Computed values

SrRh2P2 (I4/mmm, tetragonal), r²SCAN geometry by LAK → average carrier speed at the Fermi level 5.28 ×10⁵ m/s
B2 YIn, r²SCAN geometry by r²SCAN → average carrier speed at the Fermi level 6.48 ×10⁵ m/s
BaNi2Si2 (Cmcm, orthorhombic), r2SCAN-relaxed structure, b < a < c by r²SCAN → average carrier speed at the Fermi level 5.05 ×10⁵ m/s
NbPS (Immm, orthorhombic), r2SCAN-optimized geometry with lattice parameters a < b < c by r²SCAN → average carrier speed at the Fermi level 3.44 ×10⁵ m/s
ZrCu2P2 (P-3m1), r2SCAN structure by LAK → average carrier speed at the Fermi level 6.26 ×10⁵ m/s
SrHg2 (P6/mmm), r2SCAN structure by r2SCAN with spin–orbit coupling (remark: the lattice has imaginary phonons at 295 K in one or more functionals) → average carrier speed at the Fermi level 6.97 ×10⁵ m/s
BaSn5 (P6/mmm), r2SCAN structure by r²SCAN → average carrier speed at the Fermi level 11.3 ×10⁵ m/s
ZrNiSb (Pnma, orthorhombic), r2SCAN-relaxed structure, b < a < c by LAK → average carrier speed at the Fermi level 3.56 ×10⁵ m/s
HfRhSn (P-62c), r2SCAN structure by r²SCAN → average carrier speed at the Fermi level 2.78 ×10⁵ m/s
HfCo2Si2 (I4/mmm, tetragonal), r²SCAN geometry by HSE → average carrier speed at the Fermi level 6.82 ×10⁵ m/s
Al5Mo (R-3c, rhombohedral), r²SCAN geometry by LAK → average carrier speed at the Fermi level 6.96 ×10⁵ m/s
Hg3Tl (Pm-3m, cubic), r²SCAN geometry by GGA-PBEsol → average carrier speed at the Fermi level 13.0 ×10⁵ m/s
ThCr2Si2-type YIr2Si2, r²SCAN geometry by HSE → average carrier speed at the Fermi level 8.33 ×10⁵ m/s
NiP (nickel monophosphide) (Pbca, orthorhombic), r2SCAN-optimized geometry with lattice parameters a < c < b by HSE → average carrier speed at the Fermi level 4.73 ×10⁵ m/s
Zr5Ir3 (P63/mcm), r2SCAN structure by LAK → average carrier speed at the Fermi level 2.86 ×10⁵ m/s
Ni3Bi2Se2 (C2/m, monoclinic), crystal structure from r²SCAN, lattice constants ordered c < b < a by HSE → average carrier speed at the Fermi level 7.95 ×10⁵ m/s
CaHg2 (P6/mmm, hexagonal), r²SCAN geometry by HSE → average carrier speed at the Fermi level 10.1 ×10⁵ m/s
Sc3OsC4 (Immm, orthorhombic), r2SCAN-optimized geometry with lattice parameters a < b < c by LAK → average carrier speed at the Fermi level 4.78 ×10⁵ m/s
LaNiSb (P63/mmc), r2SCAN structure by r2SCAN with spin–orbit coupling → average carrier speed at the Fermi level 3.98 ×10⁵ m/s
L12 LiAu3, r²SCAN geometry by r2SCAN with spin–orbit coupling → average carrier speed at the Fermi level 9.83 ×10⁵ m/s
Y3PbC (Pm-3m, cubic), r²SCAN geometry by r2SCAN with spin–orbit coupling → average carrier speed at the Fermi level 4.54 ×10⁵ m/s
SrCa2In2Ge (Cmcm, orthorhombic), r2SCAN-optimized geometry with lattice parameters a < b < c by LAK → average carrier speed at the Fermi level 5.39 ×10⁵ m/s
PtHg (P4/mmm), r2SCAN structure by r²SCAN → average carrier speed at the Fermi level 12.1 ×10⁵ m/s
HfAu3 (Pmmn, orthorhombic), r2SCAN-optimized geometry with lattice parameters a < c < b by r²SCAN → average carrier speed at the Fermi level 6.52 ×10⁵ m/s